DFT results

| crystal | space group | case | theory | remark | result |
|---|---|---|---|---|---|
| monoclinic Sc3InAl2N6 | P2/m | neutral Al on the Sc site (Al_Sc) (site 1 of 2), simulation box of 24 atoms | HSE06 hybrid DFT | - | calculated maximum gap around the Fermi energy 2.373 eV; calculated highest occupied to lowest unoccupied eigenvalue gap 2.373 eV |
| orthorhombic Pt2GeSn | Pmmn | (100) surface plane, 11.9 Å slab | optB88-vdW | doubtful | DOS near EF (about ±0.2 eV) 0.432 states/eV per atom |
| orthorhombic LaGe5 | Immm | Al dopant on a Ge site (Al_Ge) (10-fold site), 1 of 20 replaced | DFT (PBEsol) | - | DOS near EF (about ±0.4 eV) 0.422 states/eV per atom |
| tetragonal PbCdZn2Se4 | I-4 | - | DFT (PBEsol) | - | formation energy from the elements -0.50 eV/atom |
| orthorhombic La3CuO6 | Cmc2_1 | neutral O vacancy (V_O) (site 4 of 4), simulation box of 40 atoms | r²SCAN+rVV10 | - | net magnetic moment of the simulation cell (spin only) 6 μB; largest atomic spin magnetic moment 0.891 μB |
| AuBi | P63/mmc | (10-10) surface, 4.0 Å film | r2SCAN meta-GGA | - | calculated band gap 0.00 eV |
| SrMg2InSn | I4mm | (100) surface, 11.7 Å film | AM05 | doubtful: it includes the strain energy of another functional's geometry | surface energy γ 0.86 J/m^2 |
| tetragonal CaCrNiAs2 | I-4m2 | Mo dopant on a Cr site (Mo_Cr), 1 of 5 replaced | r2SCAN meta-GGA | doubtful | DOS near EF (about ±0.4 eV) 0.396 states/eV per atom; spin polarisation of the electronic states near the Fermi level 62.05 %; net magnetic moment of the simulation cell (spin only) 10 μB; largest atomic spin magnetic moment 2.898 μB |
| Y2RuCo | - | (110) surface slab, ~7 Å thick, outermost Co replaced by Cu | DFT (PBEsol) | - | calculated band gap 0.00 eV |
| monoclinic GaAl2Te3 | C2/m | - | MACE-MPA-0+D3(BJ) (machine-learned potential) | - | wavenumber of the lowest-lying optical phonon at the Brillouin zone centre (negative if imaginary) 35.64 cm-1 |
| Heusler Ni2CuSb | - | (110) surface plane, 6.3 Å slab | HSE06 hybrid DFT | - | DOS near EF (about ±0.2 eV) 0.315 states/eV per atom |
| trigonal LiBaInCl6 | P312 | Se dopant on a Cl site (Se_Cl), dopant: Se, 5.56% | r²SCAN+rVV10 | - | net magnetic moment of the simulation cell (spin only) 1 μB; largest atomic spin magnetic moment 0.640 μB |
| In2GaPSb2 | I-4m2 | - | HSE06 hybrid DFT | - | calculated band gap 0.35 eV |
| tetragonal Ca4YSe5 | I4/m | (100) surface plane, 9.2 Å slab | HSE06 hybrid DFT | - | calculated band gap 0.00 eV |
| tetragonal Ag9Zn2Ga | P4/mmm | neutral Zn on the Ag site (Zn_Ag) (site 4 of 4), 24-atom supercell, referenced to the pure elements | DFT (PBEsol) | - | E_form -0.07 eV |
| triclinic NaYP2S6 | P-1 | neutral S vacancy (V_S) (site 1 of 6), simulation box of 40 atoms | DD-r²SCANH | - | calculated maximum gap around the Fermi energy 3.785 eV; calculated highest occupied to lowest unoccupied eigenvalue gap 3.785 eV |
| Ca2ZnGa6 | C2/m | (110) surface, 5.0 Å film | r²SCAN+D3(BJ) | doubtful | DOS near EF (about ±0.2 eV) 0.360 states/eV per atom |
| orthorhombic BaHfS3 (barium hafnium sulfide) | Cmcm | neutral Ba vacancy (V_Ba), 30-atom supercell, referenced to the pure elements | DFT (PBEsol) | - | E_form 6.25 eV |
| monoclinic Cs2SrSn2Se4 | C2/m | - | SG4 | - | calculated band gap 0.71 eV |
| trigonal ZrNb3CN3 | P3m1 | (11-20) surface plane, 4.6 Å slab | MS-B86bl | - | E_vac − EF 3.66 eV |
| Ti2IrSi2 | C2/m | Mn substituting for Ir, 1 in 6 | r2SCAN meta-GGA | - | a-axis lattice constant 9.660 Å; b lattice parameter 3.862 Å; c-axis lattice parameter 8.983 Å; mean distance between the dopant and its 4 nearest neighbours 2.287 Å; ΔV_atom/V_atom -0.811 % |
| K3RbCdP2 | R3m | - | r²SCAN+D3(BJ) | doubtful: it includes the strain energy of another functional's geometry | energy relative to the composition-weighted average of Rb4CdP2 and K4CdP2 in their R-3m forms 3.642 meV per atom |
| tetragonal SrRuIrGa2 | I-4m2 | (100) surface plane, 12.7 Å slab | MS1 | - | E_vac − EF 3.90 eV |
| PdAgSn2 | P-3m1 | - | mBEEF | doubtful: it includes the strain energy of another functional's geometry | formation energy from the elements -0.32 eV/atom |